Calculated properties

Compound	Symmetry	Functional	Total magnetic moment per atom [μ_B/atom]
Cs2AcPuO6	Fm-3m	DFT-r2SCAN	0.00
KRhTeO6	P312	DFT-r2SCAN	0.00
VAsO2Br	P21/m	r2SCAN+U	0.00
Rb2KPuBr6	P21/c	r2SCAN+U	0.50